monoclinic WMo₃Sr₂S₁₂ in No. 5 / PET-OMAD-S (machine-learned potential) / maximum phonon frequency at Γ (simulation cell): 427.6 cm^-1
tetragonal NiNb₄As in No. 124 / hybrid DFT (HSE06) / density of states within about 0.4 eV of the Fermi energy: 0.588 states/eV per atom
CaNi4Ge6 in I-42m, (001) surface, 13.1 Å film / hybrid DFT (HSE06) / calculated VBM–CBM gap: 0.00 eV
orthorhombic Ga₃InPAs₃ in No. 25, Pb_{Ga} (next to 3 As and 1 P), 1 out of 12 / hybrid DFT (HSE06) / calculated width of the largest electronic gap close to E_F: 0.688 eV / calculated E_LUMO − E_HOMO: 0.000 eV
orthorhombic ScGe in No. 62, neutral Scᵢ, Sc-rich environment, 32 atoms per supercell / SevenNet-l3i5 (machine-learned potential) / ΔE_f: 3.29 eV
rhombohedral BiTl₂NaI₆ in No. 146 / DFT (LDA) / calculated width of the largest electronic gap close to E_F: 2.080 eV / calculated E_LUMO − E_HOMO: 2.080 eV
tetragonal Al₂ZnLaSi in No. 107, neutral V_{La}, 25-atom cell, chemical potentials of the pure elements / DFT (r2SCAN) / ΔE_f: 3.27 eV
Au2Ag3, (100) film, about 10 Å thick / DFT-PBEsol / electron work function: 4.86 eV
cubic AlCuRhSc(110) in No. 216, t_film = 10.9 Å / HISS / density of states within about 0.2 eV of the Fermi energy: 0.451 states/eV per atom
orthorhombic Mo₃Ti₂Si₃ in No. 72 / DFT (r2SCAN) / V/N: 14.5 Å³/atom
orthorhombic ZrSc₂O(100) in No. 65, t_film = 7.2 Å / DFT-PBEsol / electron work function: 3.62 eV
tetragonal SnPb₃Se₄(100) in No. 139, t_film = 9.1 Å / r2SCAN+rVV10 / ionization potential: 4.24 eV
Rb2NiCl5 in I4mm, (100) surface, 10.5 Å film / PBEsol+DMFT / max. long-lived d moment (PM state): 1.057 Bohr magnetons / largest instantaneous d-shell moment m_inst: 1.398 Bohr magnetons
triclinic Ga₃In₅P₅Sb₃ in No. 1, Cd_{Ga} (site 2 of 3), 1 out of 6 / DFT (LDA) (remark: doubtful: it includes the strain energy of another functional's geometry) / energy of substitution: 0.91 eV
Sr2AuN in R-3m, (11-20) surface, 5.7 Å film / DFT-PBEsol / surface energy per unit area: 0.82 J m-2
cubic MgCa₃N in No. 221, C_{N}, 1 out of 7 / hybrid DFT (HSE06) / density of states within about 0.4 eV of the Fermi energy: 0.526 states/eV per atom
tetragonal Rh₆TiHf in No. 123, neutral Rh_{Ti}, 32-atom cell, chemical potentials of the pure elements / PET-MAD-S 1.6 (machine-learned potential) / ΔE_f: 3.16 eV
1T-Ta₂CS₂, atomically thin sheet, 1-layer / HSE06+D3(BJ) / calculated VBM–CBM gap: 0.00 eV
rhombohedral PdPt₂Ca₂Sr₂ in No. 160 / SOGGA11 / V/N: 28.0 Å³/atom
ScAl4As3Se3 in Pmm2 / DFT-PBEsol (remark: doubtful) / average electronic part of the relative permittivity: 7.891 / n_avg (long-wavelength limit, mean over directions): 2.809
Sr2Ir2CuSi3 in Amm2, (010) surface, 4.2 Å film / DFT (LDA) (remark: doubtful: it includes the strain energy of another functional's geometry) / surface energy per unit area: 1.64 J m-2
tetragonal W₂Ti(100) in No. 139, t_film = 11.0 Å / HSE12s (remark: doubtful: it includes the strain energy of another functional's geometry) / surface energy per unit area: 3.38 J m-2
tetragonal Al₂AgNi(110) in No. 123, t_film = 8.2 Å / DFT (r2SCAN) / electron work function: 4.70 eV
tetragonal Pd₂Pt₅Nb in No. 139, Ta_{Nb}, 1 out of 5 / hybrid DFT (HSE06) / density of states within about 0.4 eV of the Fermi energy: 0.625 states/eV per atom
Ni2CuIn2 in P-3m1, (10-10) surface, 3.6 Å film / DFT-PBEsol / electron work function: 4.16 eV
cubic In₂Sc₆N in No. 225 / DFT-PBEsol / E_f: -0.81 eV/atom
Zn₂ZrY, (110)-oriented slab, film thickness ~7 Å, plane indexed on the ordered lattice / hybrid DFT (HSE06) / calculated VBM–CBM gap: 0.00 eV
Ni4Al in I4/m, (001) surface, 7.1 Å film / r2SCAN+rVV10 / electron work function: 4.89 eV
tetragonal RbCl₂F in No. 123 / DFT (LDA) / calculated width of the largest electronic gap close to E_F: 2.286 eV / calculated E_LUMO − E_HOMO: 2.286 eV
orthorhombic TiHf₂N(100) in No. 71, t_film = 11.3 Å / r2SCAN+D3(BJ)-ATM / electron work function: 2.86 eV
rhombohedral Cu₂NiSr(112̄0) in No. 160, t_film = 6.2 Å / DFT (r2SCAN) / density of states within about 0.2 eV of the Fermi energy: 0.591 states/eV per atom
hexagonal TiHfSi(101̄0) in No. 189, t_film = 12.0 Å / hybrid DFT (HSE06) (remark: doubtful: it includes the strain energy of another functional's geometry) / surface energy per unit area: 2.62 J m-2